Relaxed structures from a DFT study of these cases:
- C on O's site with added F near the interface of amorphous Al2O3 on amorphous InGaZnO4
- C on O's site near the interface of amorphous Al2O3 on amorphous InGaZnO4

They can include metastable forms and reference structures, such as a clean host or a free molecule. Learned potentials proposed many of the starting structures, and made any amorphous part.

A periodic cell (Al52CFGa20In20O157Zn20, charge -1), relaxed in r2SCAN:
271
Lattice="11 0 0 0 11 0 0 0 25.6374" pbc="T T T"
Ga 8.265 3.709 0.309
O 7.587 9.456 0.263
O 0.266 9.901 0.274
In 2.543 3.884 0.501
Zn 6.858 0.216 0.579
Zn 3.591 0.457 0.658
O 5.712 7.164 0.693
Ga 5.668 5.248 1.055
O 8.966 5.289 1.056
In 10.944 6.105 1.092
In 3.539 7.459 1.098
O 1.369 7.684 1.113
In 9.417 9.047 1.131
O 5.846 3.147 1.181
O 3.821 5.336 1.309
O 3.338 9.713 1.536
O 3.069 2.132 1.597
O 9 2.613 1.61
Zn 10.904 2.835 1.701
O 0.363 0.924 1.774
Zn 1.48 9.599 1.865
O 5.626 0.201 2.136
O 0.869 4.432 2.157
Ga 5.76 1.973 2.548
O 9.762 7.434 2.527
O 8.85 10.376 2.715
O 6.406 5.428 2.821
Zn 8.537 5.696 2.935
O 4.342 7.67 3.075
Ga 10.428 0.205 3.188
Ga 2.823 1.908 3.386
In 4.371 9.832 3.394
Zn 8.724 2.718 3.518
O 0.511 9.652 3.563
O 1.282 6.686 3.72
O 7.068 1.809 3.859
O 4.574 2.553 3.873
Ga 1.344 4.812 3.925
Zn 4.99 4.571 3.954
In 6.2 7.263 3.996
Ga 10.892 7.858 3.952
O 2.946 0.234 4.073
O 1.61 2.887 4.293
O 9.213 4.402 4.25
O 9.983 1.436 4.43
Zn 3.08 7.019 4.513
O 6.102 9.337 4.543
In 7.625 10.845 4.526
O 3.207 5.041 4.562
O 8.027 6.88 4.886
Zn 1.764 10.042 5.099
O 3.23 8.791 5.249
Ga 5.662 2.207 5.498
O 6.192 4.005 5.465
Zn 10.935 2.697 5.603
O 10.732 7.929 5.737
O 0.674 4.702 5.752
O 5.192 6.644 5.784
In 8.206 4.985 5.94
O 8.987 10.118 5.904
O 6.552 0.762 6.16
In 2.605 3.795 6.229
O 4.07 2.249 6.57
In 8.782 8.161 6.617
In 4.85 8.53 6.581
Zn 0.23 6.29 6.733
O 1.127 10.446 6.866
Zn 5.487 5.136 6.997
O 1.316 2.342 7.071
Zn 2.708 0.745 7.241
O 9.601 2.392 7.158
O 9.327 6.201 7.348
In 10.012 0.184 7.372
O 6.863 8.658 7.58
O 4.276 10.326 7.596
O 1.707 7.105 7.7
O 7.235 4.56 7.8
O 3.816 4.589 7.858
Ga 1.11 8.825 7.915
In 6.345 10.842 8.053
O 10.293 8.977 8.38
In 7.972 2.633 8.492
Ga 4.219 2.768 8.498
O 4.358 7.753 8.594
O 8.284 0.268 8.678
O 5.935 1.942 8.657
In 0.197 2.997 8.766
Zn 2.962 6.195 8.933
O 3.084 1.41 9.061
Zn 8.465 5.592 9.078
O 10.817 0.924 9.255
Ga 3.874 9.472 9.293
O 2.057 9.569 9.367
In 6.322 7.772 9.523
O 9.431 3.943 9.588
O 1.571 4.149 9.795
Zn 1.625 0.354 9.887
O 8.404 7.385 10.021
O 5.598 9.805 9.992
Ga 10.075 8.181 10.071
O 4.373 3.343 10.345
O 6.474 5.782 10.289
O 0.365 7.017 10.451
In 9.248 0.401 10.626
Zn 5.822 1.895 10.606
O 7.861 2.007 10.594
O 3.768 6.228 10.759
Ga 2.609 3.056 11.098
Ga 5.086 4.897 11.213
O 1.447 1.617 11.261
O 9.886 9.57 11.325
In 0.758 5.407 11.563
In 8.954 3.3 11.702
Zn 7.728 6.669 11.831
O 3.489 9.322 11.771
Ga 4.077 7.497 12.017
O 5.832 0.925 12.154
O 5.905 7.871 12.225
Zn 5.241 10.171 12.151
O 10.81 3.677 12.343
O 2.372 4.405 12.328
O 8.446 5.087 12.537
O 9.898 1.111 12.623
F 3.458 2.072 12.731
Ga 0.777 1.362 12.913
C 5.307 4.161 13.031
O 8.395 8.012 13.211
Ga 9.851 9.173 13.158
Ga 2.292 9.185 13.277
Ga 5.789 2.274 13.387
O 3.129 7.416 13.537
O 0.534 8.42 13.504
O 7.675 2.634 13.71
O 0.353 5.747 13.705
O 1.538 10.876 13.736
Zn 3.486 3.944 13.765
O 6.152 4.936 13.871
Ga 6.734 8.391 13.886
O 6.231 10.128 14.039
Al 0.041 4.085 14.121
Al 7.929 4.465 14.104
O 0.874 2.509 14.324
In 9.129 1.339 14.707
Al 0.557 7.108 14.719
O 9.532 10.2 14.656
O 9.456 3.823 14.943
O 3.082 9.35 15.076
O 5.321 1.615 15.181
O 7.699 5.825 15.237
O 5.735 7.634 15.293
Al 3.568 7.591 15.359
Al 6.122 0.042 15.537
Al 5.814 5.74 15.475
O 4.038 5.831 15.482
Al 1.91 10.598 15.495
O 3.088 3.497 15.694
O 1.895 6.901 15.811
O 10.212 7.464 15.797
O 0.728 4.343 16.038
O 7.724 0.558 16.143
Al 1.342 2.577 16.079
Al 2.447 5.186 16.127
Al 9.827 9.213 16.143
O 2.278 1.101 16.256
Al 4.655 2.849 16.321
Al 8.675 6.737 16.346
O 0.515 9.854 16.348
O 8.152 8.503 16.42
O 10.542 1.98 16.558
O 5.813 4.205 16.563
Al 9.792 3.661 16.754
O 5.525 9.884 16.761
Al 6.468 8.3 16.948
O 8.068 2.987 17.312
O 9.038 5.266 17.315
O 3.944 7.808 17.321
O 6.793 6.494 17.441
Al 7.261 4.57 17.563
Al 7.862 1.3 17.749
O 2.773 10.324 17.763
O 4.347 2.072 17.858
O 2.52 5.291 17.893
Al 4.213 9.447 17.854
O 1.585 2.672 18.036
Al 1.043 9.71 18.038
Al 2.683 1.173 18.102
Al 2.732 6.979 18.34
O 10.379 3.609 18.544
O 10.183 9.206 18.474
O 6.482 0.636 18.645
Al 10.886 1.86 18.599
O 1.386 8.077 18.57
O 9.29 0.904 18.723
Al 1.165 4.38 18.689
O 6.675 8.601 18.74
O 0.844 0.288 18.836
O 0.157 5.855 18.958
Al 9.466 5.157 19.21
Al 7.209 6.904 19.198
O 7.45 4.864 19.338
O 8.96 6.973 19.344
Al 10.72 7.561 19.267
Al 5.142 1.644 19.438
Al 9.474 10.391 19.612
O 4.539 9.462 19.661
O 3.381 1.046 19.844
Al 6.369 10.082 19.793
O 3.458 6.819 19.951
O 0.441 1.986 20.432
O 6.004 2.906 20.439
O 1.894 4.288 20.372
O 5.958 6.5 20.411
O 7.995 10.227 20.486
Al 0.94 0.272 20.712
Al 6.183 4.719 20.786
Al 4.829 7.867 20.752
O 5.578 0.469 20.875
O 9.759 4.806 20.933
O 2.087 9.869 20.862
Al 3.754 10.629 20.902
O 0.114 7.602 21.006
Al 2.951 5.545 21.064
O 10.424 10.424 21.068
Al 1.284 3.045 21.489
O 6.169 8.891 21.495
O 4.378 4.645 21.644
Al 6.603 1.754 21.799
Al 0.031 5.884 21.783
Al 1.679 8.255 21.782
O 3.592 8.246 22.04
O 1.791 6.322 22.147
Al 7.608 9.674 22.117
O 8.284 2.378 22.23
O 7.215 4.894 22.311
Al 8.916 4.233 22.395
O 0.975 0.543 22.529
O 2.68 2.506 22.517
O 0.349 3.961 22.637
O 3.856 10.983 22.723
Al 4.137 3.428 22.914
Al 10.603 10.284 22.866
O 7.006 0.15 23.001
O 9.055 9.104 22.979
O 5.62 2.481 23.104
O 9.785 5.993 23.083
Al 2.455 0.888 23.314
O 0.777 8.925 23.287
Al 6.585 5.759 23.727
O 5.03 6.442 23.658
Al 4.138 7.904 23.658
Al 5.349 10.816 23.672
Al 8.685 1.716 23.848
Al 9.259 7.498 23.769
O 9.985 0.532 24.189
O 9.293 3.546 24.22
O 7.575 7.17 24.216
Al 0.085 3.892 24.342
O 5.358 9.132 24.265
O 4.046 3.485 24.686
O 2.813 8.027 24.77
O 2.135 0.517 24.966
Al 5.693 2.64 25.002
Al 1.038 8.411 25.018
O 5.167 0.817 25.13
O 7.479 1.934 25.149
O 6.666 4.583 25.102
O 1.011 5.112 25.181
O 10.256 7.679 25.224
Al 6.546 8.213 25.228
O 0.555 2.553 25.385
Al 0.436 0.723 25.539

A periodic cell (Al52CFGa20In20O157Zn20, charge -1), relaxed in r2SCAN:
271
Lattice="11 0 0 0 11 0 0 0 25.6374" pbc="T T T"
Ga 8.285 3.705 0.283
O 7.594 9.46 0.256
O 0.279 9.903 0.265
In 2.555 3.891 0.482
Zn 6.872 0.217 0.59
Zn 3.613 0.454 0.648
O 5.719 7.171 0.708
O 8.961 5.29 1.043
Ga 5.68 5.255 1.052
In 10.938 6.107 1.083
In 3.541 7.456 1.115
O 1.369 7.685 1.13
In 9.422 9.049 1.118
O 5.852 3.16 1.181
O 3.831 5.332 1.319
O 3.344 9.718 1.538
O 3.091 2.14 1.581
O 9.018 2.615 1.593
Zn 10.921 2.844 1.683
O 0.379 0.932 1.761
Zn 1.485 9.615 1.858
O 5.622 0.212 2.137
O 0.869 4.449 2.149
Ga 5.735 1.984 2.541
O 9.752 7.436 2.529
O 8.831 10.391 2.683
O 6.393 5.453 2.833
Zn 8.512 5.713 2.913
O 4.303 7.676 3.102
Ga 10.408 0.215 3.15
Ga 2.803 1.905 3.357
In 4.353 9.845 3.402
Zn 8.7 2.732 3.484
O 0.496 9.668 3.547
O 1.277 6.693 3.755
O 7.044 1.833 3.864
O 4.549 2.557 3.873
Zn 4.963 4.574 3.916
Ga 1.346 4.818 3.912
Ga 10.892 7.877 3.939
In 6.155 7.29 4.031
O 2.917 0.24 4.064
O 9.188 4.414 4.228
O 1.592 2.89 4.255
O 9.941 1.433 4.395
O 6.089 9.365 4.512
In 7.599 10.862 4.508
O 3.198 5.04 4.567
Zn 3.069 7.033 4.561
O 7.983 6.891 4.898
Zn 1.72 10.082 5.104
O 3.187 8.828 5.279
Ga 5.645 2.216 5.483
Zn 10.913 2.677 5.537
O 6.154 4.024 5.461
O 0.665 4.674 5.74
O 10.729 7.965 5.729
O 5.114 6.714 5.819
In 8.168 4.979 5.91
O 8.95 10.12 5.883
O 6.504 0.76 6.161
In 2.593 3.769 6.212
O 4.065 2.241 6.591
In 8.751 8.166 6.578
Zn 0.249 6.293 6.662
In 4.723 8.565 6.685
O 1.026 10.448 6.863
O 1.289 2.279 6.982
Zn 5.462 5.182 6.972
O 9.55 2.375 7.117
Zn 2.652 0.732 7.304
O 9.357 6.199 7.26
In 9.946 0.186 7.371
O 6.807 8.69 7.556
O 1.702 7.114 7.659
O 4.158 10.354 7.728
O 3.797 4.613 7.828
O 7.21 4.648 7.793
Ga 1.012 8.804 7.862
In 6.288 10.874 8.074
O 10.19 8.9 8.382
In 7.903 2.63 8.515
Ga 4.254 2.799 8.463
In 0.13 2.969 8.626
O 8.264 0.305 8.678
O 5.919 1.934 8.708
O 4.325 7.764 8.718
Zn 2.938 6.217 8.922
Zn 8.638 5.591 8.965
O 2.936 1.593 9.104
O 10.817 0.94 9.296
O 1.938 9.527 9.315
O 9.39 3.874 9.453
In 6.332 7.914 9.514
Ga 3.775 9.449 9.505
O 1.511 4.056 9.679
Zn 1.546 0.261 9.918
O 8.252 7.218 10.025
O 5.618 9.897 9.967
Ga 9.976 8.062 10.061
O 4.33 3.372 10.294
F 6.848 4.113 10.442
O 0.037 6.677 10.351
In 9.31 0.37 10.693
Zn 5.908 2.066 10.713
Ga 2.539 2.848 10.738
O 7.897 1.84 10.76
O 3.233 6.13 10.886
O 5.775 6.453 10.998
Ga 4.887 4.813 11.333
O 9.827 9.459 11.294
O 1.796 1.308 11.45
In 8.802 3.517 11.503
In 1.114 5.37 11.474
O 3.442 9.252 11.529
Ga 4.234 7.466 11.895
Zn 7.586 6.715 11.969
O 10.735 3.653 12.102
Zn 5.314 10.261 12.094
O 5.24 1.107 12.194
O 2.373 3.879 12.262
O 5.81 8.44 12.427
O 8.451 5.167 12.618
O 10.022 0.945 12.706
Ga 0.842 1.279 12.982
C 5.233 4.084 13.122
Ga 2.37 9.143 13.215
Ga 9.879 9.119 13.155
O 8.366 8.02 13.259
O 0.587 8.339 13.398
Ga 5.829 2.245 13.52
O 3.269 7.439 13.456
O 0.67 5.588 13.668
O 7.688 2.598 13.787
Zn 3.417 3.986 13.811
Al 10.962 4.005 13.811
O 1.637 10.813 13.787
O 6.125 4.895 13.894
Ga 6.777 8.624 13.997
Al 7.934 4.428 14.134
O 6.506 10.406 14.14
O 0.905 2.579 14.295
Al 0.627 7.032 14.624
In 9.173 1.253 14.738
O 9.59 10.121 14.673
O 9.546 3.922 14.889
O 3.184 9.328 15.045
O 5.341 1.651 15.303
O 7.677 5.757 15.292
Al 3.634 7.59 15.319
O 5.787 7.67 15.315
Al 5.824 5.747 15.489
O 4.054 5.831 15.454
Al 2.009 10.54 15.551
Al 6.214 0.127 15.688
O 3.051 3.522 15.73
O 10.248 7.397 15.662
O 1.934 6.916 15.761
Al 1.319 2.587 16.094
Al 9.902 9.143 16.136
O 2.271 1.108 16.241
Al 2.451 5.22 16.168
O 7.835 0.563 16.252
Al 8.732 6.702 16.293
Al 4.633 2.904 16.382
O 0.744 4.352 16.391
O 8.224 8.45 16.441
O 0.582 9.782 16.352
O 10.531 1.984 16.479
O 5.792 4.24 16.617
Al 9.87 3.706 16.732
O 5.587 9.888 16.802
Al 6.527 8.288 16.983
O 8.097 3.032 17.282
O 9.076 5.292 17.328
O 3.984 7.81 17.323
O 6.795 6.5 17.483
Al 7.287 4.606 17.558
O 2.802 10.316 17.709
Al 7.931 1.369 17.81
O 4.329 2.089 17.892
O 2.617 5.323 17.92
Al 4.25 9.444 17.857
Al 2.687 1.16 18.109
O 1.582 2.619 18.079
Al 1.069 9.689 18.054
Al 2.799 6.998 18.374
Al 1.16 4.4 18.543
O 10.217 9.187 18.476
O 10.366 3.582 18.57
O 1.431 8.069 18.6
O 6.516 0.682 18.655
Al 10.926 1.871 18.688
O 9.341 0.926 18.777
O 6.741 8.617 18.765
O 0.878 0.263 18.856
O 0.167 5.856 18.921
Al 9.492 5.145 19.224
Al 7.25 6.909 19.223
O 7.478 4.86 19.348
Al 10.748 7.543 19.289
Al 5.149 1.649 19.45
O 8.992 6.966 19.404
Al 9.509 10.38 19.617
O 4.576 9.462 19.66
Al 6.405 10.101 19.794
O 3.4 1.011 19.85
O 3.506 6.84 19.982
O 1.895 4.305 20.315
O 6.014 2.912 20.443
O 5.999 6.51 20.436
O 0.468 1.956 20.481
O 8.027 10.249 20.498
Al 0.976 0.242 20.735
Al 6.205 4.723 20.779
Al 4.869 7.871 20.78
O 5.606 0.471 20.884
O 9.793 4.788 20.948
O 2.119 9.843 20.869
Al 3.783 10.606 20.916
Al 2.968 5.531 21.035
O 0.154 7.569 21.021
O 10.458 10.388 21.074
Al 1.329 3.074 21.453
O 6.198 8.908 21.515
O 4.395 4.643 21.633
Al 6.618 1.764 21.792
Al 0.077 5.852 21.805
Al 1.715 8.23 21.791
O 3.628 8.266 22.06
Al 7.642 9.684 22.124
O 8.296 2.377 22.219
O 1.844 6.312 22.155
O 7.228 4.891 22.313
Al 8.918 4.228 22.39
O 2.706 2.495 22.492
O 1.006 0.495 22.552
O 0.429 3.989 22.633
O 3.887 10.985 22.73
Al 4.154 3.427 22.901
Al 10.631 10.258 22.873
O 7.049 0.16 23.021
O 9.079 9.095 22.986
O 5.639 2.482 23.103
O 9.813 5.979 23.097
Al 2.481 0.889 23.312
O 0.797 8.893 23.295
Al 6.599 5.76 23.725
O 5.047 6.446 23.674
Al 4.152 7.906 23.676
Al 5.38 10.817 23.676
Al 8.681 1.687 23.83
Al 9.278 7.486 23.768
O 9.998 0.526 24.185
O 9.317 3.538 24.197
O 7.592 7.165 24.222
Al 0.105 3.901 24.324
O 5.371 9.136 24.278
O 4.058 3.488 24.674
O 2.828 8.019 24.79
O 2.157 0.527 24.968
Al 5.708 2.648 24.997
Al 1.052 8.402 25.026
O 5.191 0.822 25.132
O 7.495 1.945 25.147
O 6.675 4.582 25.098
O 1.019 5.121 25.18
O 10.264 7.677 25.231
Al 6.557 8.209 25.23
O 0.575 2.561 25.372
Al 0.451 0.728 25.52

A periodic cell (Al52CFGa20In20O157Zn20, net moment 1 μB), relaxed in r2SCAN:
271
Lattice="11 0 0 0 11 0 0 0 25.6374" pbc="T T T"
Ga 8.291 3.704 0.295
O 7.603 9.455 0.259
O 0.287 9.9 0.271
In 2.567 3.893 0.489
Zn 6.894 0.213 0.617
Zn 3.617 0.455 0.662
O 5.724 7.167 0.704
Ga 5.691 5.252 1.048
O 8.972 5.29 1.04
In 10.947 6.11 1.09
In 3.551 7.456 1.117
O 1.381 7.685 1.137
In 9.43 9.048 1.12
O 5.874 3.156 1.189
O 3.844 5.328 1.336
O 3.347 9.725 1.549
O 3.108 2.142 1.59
O 9.026 2.616 1.605
Zn 10.928 2.847 1.691
O 0.384 0.933 1.768
Zn 1.487 9.611 1.867
O 5.656 0.202 2.179
O 0.875 4.454 2.154
Ga 5.738 1.985 2.55
O 9.753 7.439 2.533
O 8.819 10.397 2.684
O 6.404 5.458 2.828
Zn 8.518 5.715 2.905
Ga 10.399 0.218 3.148
O 4.307 7.686 3.104
Ga 2.806 1.912 3.364
In 4.342 9.852 3.414
Zn 8.707 2.744 3.494
O 0.488 9.674 3.55
O 1.265 6.704 3.775
O 7.046 1.854 3.881
O 4.552 2.567 3.879
Zn 4.958 4.584 3.897
Ga 1.344 4.831 3.915
In 6.155 7.29 4.022
Ga 10.879 7.888 3.951
O 2.918 0.255 4.087
O 9.194 4.43 4.234
O 1.599 2.904 4.257
O 9.944 1.437 4.397
In 7.578 10.87 4.504
O 3.199 5.056 4.561
Zn 3.065 7.045 4.566
O 6.057 9.368 4.575
O 7.979 6.914 4.899
Zn 1.707 10.092 5.107
O 3.172 8.837 5.281
Ga 5.664 2.242 5.479
Zn 10.926 2.683 5.519
O 6.154 4.054 5.452
O 10.713 7.986 5.743
O 0.667 4.676 5.752
O 5.117 6.734 5.819
In 8.16 5 5.906
O 8.925 10.13 5.882
O 6.512 0.786 6.177
In 2.606 3.784 6.2
O 4.088 2.273 6.599
Zn 0.219 6.296 6.649
In 8.722 8.181 6.581
In 4.773 8.62 6.627
O 0.996 10.465 6.862
O 1.315 2.276 6.969
Zn 5.466 5.207 6.966
O 9.563 2.375 7.102
Zn 2.658 0.756 7.284
O 9.334 6.22 7.265
In 9.93 0.2 7.356
O 6.794 8.723 7.59
O 1.64 7.128 7.675
O 4.139 10.386 7.69
O 3.791 4.647 7.819
O 7.211 4.649 7.794
Ga 0.965 8.821 7.843
In 6.285 10.907 8.086
Ga 4.295 2.834 8.45
O 10.144 8.918 8.385
In 7.911 2.651 8.501
In 0.138 2.966 8.582
O 8.265 0.345 8.688
O 5.937 1.959 8.738
O 4.301 7.791 8.683
Zn 2.94 6.258 8.852
Zn 8.65 5.6 8.979
O 2.963 1.609 9.109
O 10.825 0.953 9.31
O 1.907 9.536 9.306
O 9.422 3.87 9.424
Ga 3.741 9.484 9.426
In 6.256 7.912 9.543
O 1.496 4.052 9.675
Zn 1.536 0.261 9.943
O 5.553 9.928 9.939
O 8.149 7.213 10.036
Ga 9.881 8.065 10.037
O 4.355 3.446 10.267
O 10.804 6.585 10.346
F 6.953 4.121 10.47
Ga 2.553 2.814 10.638
In 9.303 0.377 10.685
Zn 5.966 2.26 10.75
O 7.925 1.851 10.829
O 3.075 6.269 10.851
O 5.615 6.423 11.079
O 9.8 9.462 11.282
In 1.071 5.4 11.412
O 1.818 1.336 11.473
In 8.902 3.536 11.464
Ga 4.41 4.889 11.456
O 3.398 9.332 11.545
Zn 7.481 6.623 11.947
Ga 4.221 7.574 11.887
Zn 5.261 10.359 11.986
O 10.828 3.694 12.112
O 2.629 4.006 12.112
O 5.224 1.206 12.171
O 5.813 8.556 12.339
O 8.403 5.117 12.621
O 10.022 1.057 12.724
Ga 0.84 1.271 12.994
Ga 9.844 9.014 13.108
C 5.179 4.102 13.157
O 8.311 7.958 13.22
Ga 2.365 9.174 13.227
O 0.594 8.33 13.351
O 3.297 7.464 13.457
Ga 5.784 2.183 13.61
O 0.758 5.593 13.613
Zn 3.175 3.573 13.835
Al 0.018 4.038 13.838
O 1.609 10.825 13.833
O 7.601 2.589 13.869
O 6.02 4.869 13.884
Ga 6.746 8.664 13.93
Al 7.932 4.381 14.135
O 6.52 10.449 14.148
O 1.152 2.677 14.206
Al 0.671 7.028 14.578
O 9.569 10.077 14.585
In 9.129 1.203 14.716
O 9.564 3.924 14.836
O 3.17 9.332 15.051
O 7.655 5.723 15.254
Al 3.646 7.598 15.324
O 5.809 7.693 15.284
O 5.317 1.611 15.37
O 4.079 5.85 15.496
Al 5.833 5.771 15.556
O 10.246 7.369 15.562
Al 2.001 10.526 15.604
Al 6.226 0.1 15.725
O 1.942 6.916 15.745
O 3.118 3.512 15.757
Al 9.898 9.115 16.037
Al 1.324 2.576 16.094
Al 2.478 5.225 16.151
Al 8.748 6.669 16.232
O 7.859 0.511 16.273
O 2.276 1.11 16.25
O 10.539 1.979 16.301
O 0.764 4.336 16.281
O 8.261 8.416 16.441
O 0.536 9.778 16.37
Al 4.662 2.888 16.452
O 5.821 4.212 16.62
Al 9.883 3.678 16.688
O 5.586 9.866 16.814
Al 6.551 8.286 16.97
O 8.127 2.998 17.248
O 9.086 5.272 17.285
O 3.981 7.8 17.32
O 6.773 6.476 17.44
Al 7.317 4.569 17.549
O 2.78 10.292 17.682
Al 7.952 1.347 17.821
O 4.316 2.081 17.943
O 2.604 5.306 17.908
Al 4.238 9.428 17.861
Al 2.671 1.137 18.136
O 1.565 2.616 18.071
Al 1.034 9.67 18.083
Al 2.803 6.982 18.374
O 10.376 3.561 18.53
Al 1.181 4.392 18.586
O 1.432 8.044 18.593
O 10.245 9.18 18.571
O 6.527 0.673 18.653
O 9.377 0.926 18.779
Al 10.948 1.875 18.782
O 6.763 8.595 18.752
O 0.908 0.272 18.873
O 0.171 5.832 18.922
Al 9.497 5.127 19.22
Al 7.254 6.884 19.199
O 7.497 4.831 19.326
Al 10.75 7.525 19.308
O 8.994 6.933 19.386
Al 5.153 1.621 19.481
O 4.58 9.44 19.653
Al 9.518 10.383 19.655
Al 6.412 10.07 19.8
O 3.389 0.977 19.873
O 3.515 6.817 19.977
O 1.917 4.288 20.326
O 6.006 6.479 20.41
O 0.489 1.956 20.522
O 6.032 2.886 20.457
O 8.027 10.258 20.509
Al 1.004 0.229 20.765
Al 6.213 4.698 20.781
Al 4.882 7.843 20.774
O 5.607 0.443 20.885
O 9.81 4.757 20.944
O 2.121 9.813 20.874
Al 3.792 10.569 20.937
Al 2.988 5.522 21.049
O 0.157 7.544 21.035
O 10.465 10.415 21.105
Al 1.36 3.071 21.489
O 6.22 8.878 21.488
O 4.412 4.625 21.636
Al 6.633 1.733 21.813
Al 0.088 5.832 21.82
Al 1.718 8.213 21.803
O 3.647 8.258 22.054
Al 7.645 9.67 22.131
O 8.309 2.364 22.231
O 1.859 6.303 22.161
O 7.236 4.882 22.309
Al 8.924 4.22 22.392
O 2.73 2.489 22.514
O 1.035 0.485 22.571
O 0.454 3.999 22.647
O 3.9 10.969 22.747
Al 4.178 3.423 22.919
Al 10.641 10.258 22.896
O 7.039 0.142 23.018
O 9.086 9.089 22.992
O 5.652 2.465 23.117
O 9.811 5.965 23.095
Al 2.505 0.883 23.334
O 0.804 8.884 23.302
Al 6.61 5.752 23.724
O 5.054 6.431 23.662
Al 4.164 7.894 23.675
Al 5.387 10.809 23.701
Al 8.713 1.703 23.849
Al 9.287 7.478 23.771
O 10.017 0.528 24.198
O 9.333 3.534 24.203
O 7.6 7.158 24.222
Al 0.118 3.906 24.338
O 5.385 9.121 24.275
O 4.077 3.485 24.69
O 2.84 8.014 24.791
O 2.169 0.525 24.985
Al 5.725 2.638 25.009
Al 1.063 8.397 25.033
O 6.687 4.576 25.099
O 5.206 0.812 25.158
O 7.512 1.937 25.155
O 1.034 5.127 25.188
O 10.275 7.671 25.233
Al 6.57 8.203 25.234
O 0.59 2.564 25.381
Al 0.463 0.728 25.533
